LAK with a full core hole on r²SCAN geometries predicts that an O atom (neighbours Ga at 1.95 Å (which has 5 O), Zn at 2.06 Å (4 O), In at 2.12 Å (5 O), In at 2.29 Å (5 O); 1.58 Å from the defect) at an O vacancy (charge +2; the missing O was bonded to 1 In, 1 Ga and 2 Zn; nearest metals Ga at 2.0 Å, Zn at 2.1 Å, Zn at 2.2 Å, In at 2.4 Å and Ga at 3.5 Å) in amorphous InGaZnO4 (remark: such values missed their lab check; a learned potential made the glass) has an O K-edge XANES onset shift (same atom, with defect minus without) of 0.66 eV and an O K-edge absorption centroid shift relative to the same atom without the defect of 0.24 eV.